Relaxed structures from a DFT study of the etch step *TiF + *O + HF(g) + HF(g) → *TiF-F + *O-H + HF(g) (HF splitting its H-F bond over TiF and O, with a second HF as the proton's relay) on fluorinated anatase TiO2(001), with 4.7 terminal F per nm²

They can include metastable forms and reference structures, such as a clean host or a free molecule. Learned potentials proposed many of the starting structures, and made any amorphous part.

A slab (F14H2O66Ti36), relaxed in r2SCAN+rVV10 with the first 57 atoms held:
118
Lattice="11.3252 0 0 0 11.3252 0 0 0 25" pbc="T T F"
F 3.768 4.335 6.008
F 7.544 4.325 6
F 11.319 4.337 6.009
F 3.769 6.906 6.008
F 7.546 6.896 6.016
F 11.319 6.907 6.008
O 3.77 1.609 6.82
O 7.545 1.607 6.821
O 11.318 1.609 6.819
O 3.769 9.633 6.819
O 7.543 9.63 6.817
O 11.321 9.633 6.818
Ti 3.769 3.296 7.407
Ti 7.544 3.295 7.405
Ti 11.319 3.296 7.407
Ti 3.769 7.946 7.407
Ti 7.545 7.944 7.408
Ti 11.32 7.946 7.406
Ti 3.769 11.283 7.59
Ti 7.544 11.28 7.59
Ti 11.319 11.283 7.589
O 1.882 3.5 7.858
O 5.658 3.503 7.857
O 9.432 3.503 7.857
O 1.882 7.74 7.858
O 5.657 7.74 7.858
O 9.433 7.743 7.859
O 1.882 11.284 7.949
O 5.657 11.283 7.949
O 9.432 11.28 7.949
O 3.77 3.715 9.383
O 7.545 3.715 9.383
O 11.32 3.714 9.383
O 3.77 7.529 9.384
O 7.545 7.529 9.384
O 11.32 7.528 9.384
O 3.769 11.283 9.504
O 7.545 11.282 9.504
O 11.319 11.285 9.504
Ti 1.884 3.74 9.813
Ti 5.659 3.74 9.813
Ti 9.433 3.74 9.813
Ti 1.882 7.504 9.814
Ti 5.657 7.505 9.814
Ti 9.433 7.505 9.813
Ti 1.882 11.285 9.899
Ti 5.657 11.286 9.899
Ti 9.432 11.286 9.899
O 1.883 5.622 10.229
O 5.657 5.622 10.229
O 9.433 5.622 10.229
O 1.882 1.847 10.27
O 5.657 1.847 10.27
O 9.431 1.847 10.27
O 1.881 9.396 10.271
O 5.657 9.396 10.271
O 9.433 9.396 10.272
O 1.887 3.742 11.81
O 5.659 3.741 11.803
O 9.431 3.742 11.81
O 1.884 7.504 11.843
O 5.655 7.499 11.849
O 9.433 7.504 11.844
O 1.919 11.284 11.855
O 5.657 11.288 11.857
O 9.397 11.285 11.853
Ti 1.895 1.872 12.192
Ti 5.66 1.866 12.194
Ti 9.425 1.871 12.192
Ti 1.869 5.634 12.278
Ti 5.659 5.621 12.268
Ti 9.447 5.633 12.276
Ti 1.901 9.377 12.279
Ti 5.656 9.37 12.277
Ti 9.411 9.377 12.278
O 11.322 1.817 12.557
O 3.778 1.873 12.59
O 7.542 1.873 12.591
O 3.769 5.58 12.698
O 7.545 5.582 12.694
O 11.321 5.571 12.674
O 3.777 9.419 12.708
O 7.533 9.417 12.703
O 11.32 9.461 12.68
O 9.432 1.849 14.146
O 1.89 1.857 14.142
O 5.659 1.87 14.155
O 5.66 5.418 14.225
O 1.884 5.508 14.246
O 9.431 5.5 14.237
O 9.412 9.508 14.243
O 1.898 9.491 14.258
O 5.658 9.561 14.253
Ti 11.323 1.789 14.441
Ti 3.772 1.86 14.497
Ti 7.548 1.858 14.498
Ti 11.321 9.576 14.625
Ti 3.769 5.213 14.672
Ti 7.549 5.211 14.67
Ti 11.322 5.337 14.701
Ti 3.776 9.809 14.7
Ti 7.54 9.811 14.695
F 11.314 7.588 14.754
O 0.013 0.045 14.996
O 0.003 3.59 15
O 3.764 0.185 15.233
O 7.548 0.185 15.236
O 3.753 3.524 15.255
O 7.567 3.522 15.254
F 3.799 6.259 16.072
F 7.538 6.252 16.076
F 3.783 8.85 16.16
F 7.557 8.843 16.151
F 11.235 5.715 16.537
F 11.139 9.38 16.632
H 10.79 8.528 17.129
H 10.734 6.712 17.232
F 10.379 7.513 17.736

A slab (F14H2O66Ti36), relaxed in r2SCAN+rVV10 with the first 57 atoms held:
118
Lattice="11.3252 0 0 0 11.3252 0 0 0 25" pbc="T T F"
F 3.768 4.335 6.008
F 7.544 4.325 6
F 11.319 4.337 6.009
F 3.769 6.906 6.008
F 7.546 6.896 6.016
F 11.319 6.907 6.008
O 3.77 1.609 6.82
O 7.545 1.607 6.821
O 11.318 1.609 6.819
O 3.769 9.633 6.819
O 7.543 9.63 6.817
O 11.321 9.633 6.818
Ti 3.769 3.296 7.407
Ti 7.544 3.295 7.405
Ti 11.319 3.296 7.407
Ti 3.769 7.946 7.407
Ti 7.545 7.944 7.408
Ti 11.32 7.946 7.406
Ti 3.769 11.283 7.59
Ti 7.544 11.28 7.59
Ti 11.319 11.283 7.589
O 1.882 3.5 7.858
O 5.658 3.503 7.857
O 9.432 3.503 7.857
O 1.882 7.74 7.858
O 5.657 7.74 7.858
O 9.433 7.743 7.859
O 1.882 11.284 7.949
O 5.657 11.283 7.949
O 9.432 11.28 7.949
O 3.77 3.715 9.383
O 7.545 3.715 9.383
O 11.32 3.714 9.383
O 3.77 7.529 9.384
O 7.545 7.529 9.384
O 11.32 7.528 9.384
O 3.769 11.283 9.504
O 7.545 11.282 9.504
O 11.319 11.285 9.504
Ti 1.884 3.74 9.813
Ti 5.659 3.74 9.813
Ti 9.433 3.74 9.813
Ti 1.882 7.504 9.814
Ti 5.657 7.505 9.814
Ti 9.433 7.505 9.813
Ti 1.882 11.285 9.899
Ti 5.657 11.286 9.899
Ti 9.432 11.286 9.899
O 1.883 5.622 10.229
O 5.657 5.622 10.229
O 9.433 5.622 10.229
O 1.882 1.847 10.27
O 5.657 1.847 10.27
O 9.431 1.847 10.27
O 1.881 9.396 10.271
O 5.657 9.396 10.271
O 9.433 9.396 10.272
O 1.851 3.743 11.801
O 5.69 3.743 11.8
O 9.433 3.735 11.805
O 1.841 7.497 11.83
O 5.701 7.497 11.831
O 9.433 7.504 11.845
O 1.919 11.288 11.872
O 5.623 11.288 11.872
O 9.433 11.293 11.855
Ti 1.925 1.86 12.217
Ti 5.616 1.861 12.217
Ti 9.433 1.864 12.206
Ti 1.812 5.622 12.228
Ti 5.732 5.623 12.228
Ti 9.434 5.63 12.24
Ti 1.892 9.365 12.291
Ti 5.651 9.365 12.29
Ti 9.434 9.384 12.283
O 0.007 1.848 12.605
O 7.534 1.848 12.605
O 3.771 1.954 12.629
O 3.77 5.584 12.594
O 7.57 5.562 12.658
O 11.296 5.562 12.658
O 3.77 9.344 12.678
O 7.548 9.439 12.701
O 11.318 9.438 12.701
O 1.902 1.929 14.187
O 5.639 1.93 14.187
O 9.433 1.87 14.164
O 9.433 5.495 14.22
O 1.846 5.566 14.186
O 5.695 5.565 14.186
O 9.433 9.587 14.244
O 1.871 9.44 14.258
O 5.67 9.439 14.258
Ti 3.769 5.518 14.441
Ti 0.006 1.868 14.494
Ti 7.535 1.869 14.494
Ti 3.771 2.004 14.623
Ti 7.558 5.24 14.673
Ti 11.307 5.239 14.673
Ti 3.771 9.663 14.69
Ti 0 9.81 14.685
Ti 7.541 9.81 14.685
O 3.771 0.057 14.824
O 3.77 3.807 15.017
F 3.771 7.302 15.014
O 0.04 0.19 15.218
O 7.499 0.19 15.218
O 7.551 3.556 15.232
O 11.315 3.556 15.232
F 7.546 6.239 16.106
F 11.319 6.237 16.107
F 7.585 8.839 16.137
F 11.282 8.837 16.137
F 3.772 9.362 16.552
F 3.774 1.867 16.669
H 3.778 0.976 17.198
H 3.778 10.399 17.351
F 3.783 11.245 17.917

A slab (F14H2O66Ti36), relaxed in r2SCAN+rVV10 with the first 57 atoms held:
118
Lattice="11.3252 0 0 0 11.3252 0 0 0 25" pbc="T T F"
F 3.768 4.335 6.008
F 7.544 4.325 6
F 11.319 4.337 6.009
F 3.769 6.906 6.008
F 7.546 6.896 6.016
F 11.319 6.907 6.008
O 3.77 1.609 6.82
O 7.545 1.607 6.821
O 11.318 1.609 6.819
O 3.769 9.633 6.819
O 7.543 9.63 6.817
O 11.321 9.633 6.818
Ti 3.769 3.296 7.407
Ti 7.544 3.295 7.405
Ti 11.319 3.296 7.407
Ti 3.769 7.946 7.407
Ti 7.545 7.944 7.408
Ti 11.32 7.946 7.406
Ti 3.769 11.283 7.59
Ti 7.544 11.28 7.59
Ti 11.319 11.283 7.589
O 1.882 3.5 7.858
O 5.658 3.503 7.857
O 9.432 3.503 7.857
O 1.882 7.74 7.858
O 5.657 7.74 7.858
O 9.433 7.743 7.859
O 1.882 11.284 7.949
O 5.657 11.283 7.949
O 9.432 11.28 7.949
O 3.77 3.715 9.383
O 7.545 3.715 9.383
O 11.32 3.714 9.383
O 3.77 7.529 9.384
O 7.545 7.529 9.384
O 11.32 7.528 9.384
O 3.769 11.283 9.504
O 7.545 11.282 9.504
O 11.319 11.285 9.504
Ti 1.884 3.74 9.813
Ti 5.659 3.74 9.813
Ti 9.433 3.74 9.813
Ti 1.882 7.504 9.814
Ti 5.657 7.505 9.814
Ti 9.433 7.505 9.813
Ti 1.882 11.285 9.899
Ti 5.657 11.286 9.899
Ti 9.432 11.286 9.899
O 1.883 5.622 10.229
O 5.657 5.622 10.229
O 9.433 5.622 10.229
O 1.882 1.847 10.27
O 5.657 1.847 10.27
O 9.431 1.847 10.27
O 1.881 9.396 10.271
O 5.657 9.396 10.271
O 9.433 9.396 10.272
O 1.889 3.739 11.81
O 5.653 3.741 11.8
O 9.434 3.74 11.81
O 1.883 7.511 11.845
O 5.666 7.502 11.849
O 9.425 7.511 11.846
O 1.927 11.284 11.852
O 5.649 11.289 11.859
O 9.396 11.286 11.852
Ti 1.888 1.873 12.195
Ti 5.654 1.866 12.193
Ti 9.435 1.872 12.193
Ti 1.85 5.631 12.28
Ti 5.654 5.614 12.269
Ti 9.477 5.63 12.28
Ti 1.908 9.377 12.273
Ti 5.647 9.364 12.269
Ti 9.416 9.376 12.274
O 11.323 1.825 12.57
O 3.775 1.886 12.593
O 7.541 1.893 12.586
O 11.322 5.579 12.641
O 3.769 5.594 12.697
O 7.547 5.582 12.696
O 3.782 9.427 12.708
O 7.53 9.46 12.697
O 11.319 9.495 12.674
O 1.889 1.811 14.148
O 9.428 1.806 14.146
O 5.66 1.856 14.154
O 5.658 5.37 14.212
O 1.879 5.456 14.234
O 9.44 5.472 14.24
O 1.906 9.478 14.26
O 5.665 9.486 14.269
O 9.396 9.456 14.255
Ti 3.769 1.847 14.498
Ti 11.323 1.775 14.466
Ti 7.548 1.858 14.482
Ti 7.555 5.199 14.638
F 11.318 7.582 14.632
Ti 0.007 9.554 14.608
Ti 3.761 5.194 14.657
Ti 3.779 9.787 14.713
Ti 7.532 9.797 14.662
Ti 0 5.325 14.778
O 0.001 0.008 15.033
O 11.316 3.538 15.044
O 3.79 0.161 15.229
O 7.532 0.15 15.194
O 7.575 3.511 15.245
O 3.748 3.503 15.258
F 3.81 6.274 16.03
F 7.494 6.312 16.001
F 3.775 8.859 16.193
F 7.585 8.866 16.227
F 0.03 5.794 16.473
F 11.114 9.204 16.63
H 8.616 8.065 16.938
H 10.452 8.513 16.951
F 9.426 7.744 17.365

A slab (F14H2O66Ti36), relaxed in r2SCAN+rVV10 with the first 57 atoms held:
118
Lattice="11.3252 0 0 0 11.3252 0 0 0 25" pbc="T T F"
F 3.768 4.335 6.008
F 7.544 4.325 6
F 11.319 4.337 6.009
F 3.769 6.906 6.008
F 7.546 6.896 6.016
F 11.319 6.907 6.008
O 3.77 1.609 6.82
O 7.545 1.607 6.821
O 11.318 1.609 6.819
O 3.769 9.633 6.819
O 7.543 9.63 6.817
O 11.321 9.633 6.818
Ti 3.769 3.296 7.407
Ti 7.544 3.295 7.405
Ti 11.319 3.296 7.407
Ti 3.769 7.946 7.407
Ti 7.545 7.944 7.408
Ti 11.32 7.946 7.406
Ti 3.769 11.283 7.59
Ti 7.544 11.28 7.59
Ti 11.319 11.283 7.589
O 1.882 3.5 7.858
O 5.658 3.503 7.857
O 9.432 3.503 7.857
O 1.882 7.74 7.858
O 5.657 7.74 7.858
O 9.433 7.743 7.859
O 1.882 11.284 7.949
O 5.657 11.283 7.949
O 9.432 11.28 7.949
O 3.77 3.715 9.383
O 7.545 3.715 9.383
O 11.32 3.714 9.383
O 3.77 7.529 9.384
O 7.545 7.529 9.384
O 11.32 7.528 9.384
O 3.769 11.283 9.504
O 7.545 11.282 9.504
O 11.319 11.285 9.504
Ti 1.884 3.74 9.813
Ti 5.659 3.74 9.813
Ti 9.433 3.74 9.813
Ti 1.882 7.504 9.814
Ti 5.657 7.505 9.814
Ti 9.433 7.505 9.813
Ti 1.882 11.285 9.899
Ti 5.657 11.286 9.899
Ti 9.432 11.286 9.899
O 1.883 5.622 10.229
O 5.657 5.622 10.229
O 9.433 5.622 10.229
O 1.882 1.847 10.27
O 5.657 1.847 10.27
O 9.431 1.847 10.27
O 1.881 9.396 10.271
O 5.657 9.396 10.271
O 9.433 9.396 10.272
O 1.853 3.745 11.799
O 5.686 3.741 11.796
O 9.459 3.74 11.809
O 1.908 7.502 11.841
O 5.651 7.503 11.847
O 9.391 7.504 11.834
O 1.879 11.289 11.864
O 5.647 11.291 11.865
O 9.452 11.283 11.866
Ti 1.873 1.867 12.201
Ti 5.683 1.865 12.2
Ti 9.484 1.863 12.222
Ti 1.863 5.625 12.251
Ti 5.675 5.619 12.25
Ti 9.428 5.629 12.251
Ti 1.875 9.369 12.284
Ti 5.64 9.368 12.283
Ti 9.412 9.368 12.283
O 3.782 1.93 12.585
O 7.574 1.863 12.597
O 0.018 1.867 12.655
O 3.771 5.577 12.668
O 7.546 5.583 12.669
O 11.312 5.639 12.666
O 3.766 9.437 12.709
O 7.513 9.44 12.716
O 11.308 9.361 12.689
O 1.904 1.896 14.148
O 5.677 1.9 14.151
O 9.463 1.864 14.177
O 1.872 5.425 14.195
O 5.668 5.409 14.194
O 9.422 5.474 14.206
O 1.882 9.518 14.243
O 9.402 9.461 14.246
O 5.622 9.489 14.296
Ti 3.801 1.943 14.479
Ti 7.593 1.858 14.495
Ti 0.064 1.851 14.612
Ti 3.768 5.274 14.605
Ti 7.548 5.206 14.659
Ti 11.305 5.247 14.651
Ti 11.294 9.717 14.672
Ti 3.762 9.834 14.697
Ti 7.529 9.79 14.708
O 11.236 0.086 15.11
O 3.771 0.213 15.131
O 7.538 0.171 15.212
O 11.254 3.578 15.212
O 7.567 3.526 15.255
O 3.778 3.594 15.257
F 3.787 6.592 15.773
F 7.514 6.27 16.041
F 0.006 6.279 16.058
F 0.011 8.813 16.168
F 7.53 8.855 16.182
F 3.514 9.198 16.376
F 1.042 1.718 16.68
H 1.336 0.84 16.934
H 2.489 10.18 17.145
F 1.881 10.817 17.51

A slab (F13HO66Ti36), relaxed in r2SCAN+rVV10 with the first 57 atoms held:
116
Lattice="11.3252 0 0 0 11.3252 0 0 0 25" pbc="T T F"
F 3.768 4.335 6.008
F 7.544 4.325 6
F 11.319 4.337 6.009
F 3.769 6.906 6.008
F 7.546 6.896 6.016
F 11.319 6.907 6.008
O 3.77 1.609 6.82
O 7.545 1.607 6.821
O 11.318 1.609 6.819
O 3.769 9.633 6.819
O 7.543 9.63 6.817
O 11.321 9.633 6.818
Ti 3.769 3.296 7.407
Ti 7.544 3.295 7.405
Ti 11.319 3.296 7.407
Ti 3.769 7.946 7.407
Ti 7.545 7.944 7.408
Ti 11.32 7.946 7.406
Ti 3.769 11.283 7.59
Ti 7.544 11.28 7.59
Ti 11.319 11.283 7.589
O 1.882 3.5 7.858
O 5.658 3.503 7.857
O 9.432 3.503 7.857
O 1.882 7.74 7.858
O 5.657 7.74 7.858
O 9.433 7.743 7.859
O 1.882 11.284 7.949
O 5.657 11.283 7.949
O 9.432 11.28 7.949
O 3.77 3.715 9.383
O 7.545 3.715 9.383
O 11.32 3.714 9.383
O 3.77 7.529 9.384
O 7.545 7.529 9.384
O 11.32 7.528 9.384
O 3.769 11.283 9.504
O 7.545 11.282 9.504
O 11.319 11.285 9.504
Ti 1.884 3.74 9.813
Ti 5.659 3.74 9.813
Ti 9.433 3.74 9.813
Ti 1.882 7.504 9.814
Ti 5.657 7.505 9.814
Ti 9.433 7.505 9.813
Ti 1.882 11.285 9.899
Ti 5.657 11.286 9.899
Ti 9.432 11.286 9.899
O 1.883 5.622 10.229
O 5.657 5.622 10.229
O 9.433 5.622 10.229
O 1.882 1.847 10.27
O 5.657 1.847 10.27
O 9.431 1.847 10.27
O 1.881 9.396 10.271
O 5.657 9.396 10.271
O 9.433 9.396 10.272
O 1.91 3.738 11.808
O 5.658 3.739 11.804
O 9.409 3.739 11.808
O 1.881 7.505 11.846
O 9.437 7.504 11.847
O 1.911 11.289 11.85
O 5.657 7.503 11.854
O 5.657 11.287 11.858
O 9.408 11.29 11.851
Ti 1.894 1.872 12.19
Ti 5.658 1.864 12.195
Ti 9.424 1.873 12.191
Ti 1.855 5.631 12.271
Ti 5.656 5.618 12.274
Ti 9.459 5.632 12.272
Ti 1.868 9.383 12.268
Ti 5.659 9.368 12.289
Ti 9.45 9.383 12.271
O 3.776 1.872 12.598
O 7.541 1.869 12.596
O 11.322 1.87 12.573
O 11.322 5.545 12.634
O 11.322 9.463 12.636
O 3.77 5.592 12.705
O 7.546 5.594 12.704
O 3.766 9.41 12.73
O 7.547 9.412 12.724
O 1.878 1.792 14.147
O 9.438 1.809 14.147
O 5.659 1.844 14.161
O 5.658 5.366 14.223
O 1.872 5.455 14.236
O 9.445 5.458 14.235
O 9.46 9.548 14.255
O 1.852 9.558 14.262
O 5.659 9.587 14.259
Ti 3.772 1.838 14.504
Ti 7.547 1.842 14.502
Ti 11.324 1.883 14.464
F 0.003 7.507 14.494
Ti 3.764 5.187 14.665
Ti 7.555 5.19 14.665
Ti 11.324 5.359 14.747
Ti 0.001 9.377 14.711
Ti 3.771 9.809 14.693
Ti 7.551 9.81 14.69
O 11.321 3.549 15.084
O 11.314 0.126 15.309
O 3.766 0.174 15.263
O 7.563 0.176 15.259
O 3.732 3.495 15.257
O 7.582 3.499 15.259
F 3.797 6.231 16.062
F 7.517 6.239 16.058
F 3.755 8.797 16.114
F 7.564 8.806 16.118
H 11.139 0.029 16.254
F 11.321 5.858 16.427
F 11.273 9.182 16.471

A slab (F13HO66Ti36), relaxed in r2SCAN+rVV10 with the first 57 atoms held:
116
Lattice="11.3252 0 0 0 11.3252 0 0 0 25" pbc="T T F"
F 3.768 4.335 6.008
F 7.544 4.325 6
F 11.319 4.337 6.009
F 3.769 6.906 6.009
F 7.546 6.896 6.016
F 11.319 6.907 6.008
O 3.77 1.609 6.82
O 7.545 1.607 6.821
O 11.318 1.609 6.819
O 3.769 9.632 6.819
O 7.543 9.63 6.818
O 11.322 9.633 6.818
Ti 3.77 3.296 7.407
Ti 7.544 3.295 7.405
Ti 11.319 3.296 7.407
Ti 3.77 7.946 7.407
Ti 7.545 7.944 7.408
Ti 11.32 7.946 7.406
Ti 3.769 11.283 7.59
Ti 7.544 11.28 7.59
Ti 11.319 11.283 7.589
O 1.882 3.5 7.858
O 5.658 3.503 7.857
O 9.432 3.503 7.857
O 1.882 7.74 7.858
O 5.657 7.74 7.858
O 9.433 7.743 7.859
O 1.882 11.284 7.949
O 5.657 11.283 7.949
O 9.432 11.28 7.949
O 3.77 3.715 9.383
O 7.545 3.715 9.383
O 11.32 3.714 9.383
O 3.77 7.529 9.384
O 7.545 7.529 9.384
O 11.32 7.528 9.384
O 3.769 11.283 9.504
O 7.545 11.282 9.504
O 11.32 11.285 9.504
Ti 1.884 3.74 9.813
Ti 5.659 3.74 9.813
Ti 9.433 3.74 9.813
Ti 1.882 7.504 9.814
Ti 5.657 7.505 9.814
Ti 9.433 7.505 9.814
Ti 1.882 11.285 9.899
Ti 5.657 11.286 9.899
Ti 9.432 11.286 9.899
O 1.882 5.622 10.229
O 5.658 5.622 10.229
O 9.433 5.622 10.229
O 1.882 1.847 10.27
O 5.657 1.847 10.27
O 9.431 1.847 10.27
O 1.881 9.396 10.271
O 5.657 9.396 10.272
O 9.433 9.396 10.272
O 1.908 3.738 11.807
O 5.658 3.74 11.804
O 9.406 3.738 11.807
O 1.88 7.505 11.847
O 9.435 7.505 11.847
O 5.658 7.503 11.853
O 1.911 11.29 11.851
O 5.658 11.286 11.858
O 9.404 11.29 11.85
Ti 1.892 1.872 12.191
Ti 5.657 1.868 12.195
Ti 9.422 1.871 12.191
Ti 1.858 5.631 12.271
Ti 5.661 5.623 12.273
Ti 9.463 5.63 12.271
Ti 1.868 9.382 12.27
Ti 5.657 9.372 12.289
Ti 9.447 9.381 12.269
O 3.775 1.871 12.596
O 7.539 1.871 12.597
O 11.319 1.868 12.573
O 11.32 5.548 12.633
O 11.319 9.462 12.636
O 3.769 5.595 12.705
O 7.545 5.594 12.705
O 3.768 9.413 12.726
O 7.548 9.412 12.729
O 1.878 1.807 14.146
O 9.437 1.798 14.146
O 5.657 1.846 14.16
O 5.658 5.368 14.224
O 1.87 5.455 14.235
O 9.444 5.454 14.235
O 1.854 9.55 14.257
O 5.657 9.587 14.26
O 9.463 9.555 14.26
Ti 3.77 1.841 14.502
Ti 7.544 1.839 14.503
Ti 11.319 1.881 14.465
F 11.316 7.507 14.496
Ti 3.763 5.19 14.664
Ti 7.552 5.188 14.664
Ti 11.32 5.357 14.747
Ti 11.318 9.376 14.711
Ti 3.766 9.809 14.691
Ti 7.547 9.809 14.692
O 11.319 3.548 15.086
O 11.323 0.128 15.311
O 3.754 0.175 15.259
O 7.555 0.174 15.261
O 3.735 3.498 15.257
O 7.581 3.497 15.256
F 3.795 6.239 16.057
F 7.521 6.234 16.06
F 3.753 8.806 16.119
F 7.561 8.8 16.117
H 0.086 0.028 16.268
F 11.32 5.856 16.427
F 0.019 9.186 16.472

A slab (F13HO66Ti36), relaxed in r2SCAN+rVV10 with the first 57 atoms held:
116
Lattice="11.3252 0 0 0 11.3252 0 0 0 25" pbc="T T F"
F 3.768 4.335 6.008
F 7.544 4.325 6
F 11.319 4.337 6.009
F 3.769 6.906 6.008
F 7.546 6.896 6.016
F 11.319 6.907 6.008
O 3.77 1.609 6.82
O 7.545 1.607 6.821
O 11.318 1.609 6.819
O 3.769 9.633 6.819
O 7.543 9.63 6.817
O 11.321 9.633 6.818
Ti 3.769 3.296 7.407
Ti 7.544 3.295 7.405
Ti 11.319 3.296 7.407
Ti 3.769 7.946 7.407
Ti 7.545 7.944 7.408
Ti 11.32 7.946 7.406
Ti 3.769 11.283 7.59
Ti 7.544 11.28 7.59
Ti 11.319 11.283 7.589
O 1.882 3.5 7.858
O 5.658 3.503 7.857
O 9.432 3.503 7.857
O 1.882 7.74 7.858
O 5.657 7.74 7.858
O 9.433 7.743 7.859
O 1.882 11.284 7.949
O 5.657 11.283 7.949
O 9.432 11.28 7.949
O 3.77 3.715 9.383
O 7.545 3.715 9.383
O 11.32 3.714 9.383
O 3.77 7.529 9.384
O 7.545 7.529 9.384
O 11.32 7.528 9.384
O 3.769 11.283 9.504
O 7.545 11.282 9.504
O 11.319 11.285 9.504
Ti 1.884 3.74 9.813
Ti 5.659 3.74 9.813
Ti 9.433 3.74 9.813
Ti 1.882 7.504 9.814
Ti 5.657 7.505 9.814
Ti 9.433 7.505 9.813
Ti 1.882 11.285 9.899
Ti 5.657 11.286 9.899
Ti 9.432 11.286 9.899
O 1.883 5.622 10.229
O 5.657 5.622 10.229
O 9.433 5.622 10.229
O 1.882 1.847 10.27
O 5.657 1.847 10.27
O 9.431 1.847 10.27
O 1.881 9.396 10.271
O 5.657 9.396 10.271
O 9.433 9.396 10.272
O 1.911 3.738 11.808
O 5.659 3.739 11.804
O 9.404 3.738 11.806
O 1.881 7.505 11.846
O 9.434 7.504 11.846
O 1.911 11.289 11.849
O 5.656 7.503 11.853
O 5.653 11.286 11.858
O 9.408 11.29 11.851
Ti 1.893 1.871 12.189
Ti 5.658 1.867 12.195
Ti 9.424 1.872 12.192
Ti 1.855 5.631 12.271
Ti 5.655 5.622 12.274
Ti 9.459 5.631 12.271
Ti 1.865 9.382 12.268
Ti 5.657 9.371 12.289
Ti 9.448 9.381 12.271
O 3.775 1.872 12.599
O 7.54 1.869 12.596
O 11.322 1.875 12.57
O 11.321 5.547 12.631
O 11.321 9.458 12.633
O 3.771 5.594 12.704
O 7.545 5.594 12.706
O 3.764 9.41 12.733
O 7.545 9.415 12.723
O 1.876 1.776 14.147
O 9.438 1.814 14.147
O 5.659 1.845 14.161
O 5.657 5.368 14.224
O 1.872 5.458 14.234
O 9.446 5.459 14.235
O 9.459 9.548 14.253
O 1.847 9.57 14.264
O 5.659 9.589 14.26
Ti 3.772 1.835 14.504
Ti 7.546 1.843 14.501
Ti 0.002 1.885 14.461
F 0.012 7.508 14.491
Ti 3.762 5.187 14.664
Ti 7.552 5.192 14.664
Ti 11.321 5.362 14.747
Ti 0.001 9.378 14.714
Ti 3.77 9.809 14.693
Ti 7.55 9.81 14.689
O 11.323 3.552 15.082
O 11.298 0.128 15.31
O 3.77 0.173 15.266
O 7.571 0.177 15.259
O 3.728 3.493 15.253
O 7.579 3.5 15.257
F 3.794 6.225 16.065
F 7.519 6.243 16.055
F 3.75 8.79 16.109
F 7.564 8.811 16.12
H 10.938 0.04 16.202
F 11.321 5.86 16.427
F 11.229 9.175 16.468
